We ran r2SCAN+rVV10 with HSE06 band edges on the orthorhombic PdF4(010)/orthorhombic Si2N2O(110) interface and found that its band offset VBM(PdF4) − VBM(Si2N2O) is -1.14 eV and its band offset CBM(PdF4) − CBM(Si2N2O) is -4.83 eV.
We ran r2SCAN+rVV10 with HSE06 band edges on the rhombohedral Bi2Te3(0001)/SiC(110) (F-43m) interface and found that its band offset VBM(Bi2Te3) − VBM(SiC) is 0.554 eV and its band offset CBM(Bi2Te3) − CBM(SiC) is -1.41 eV.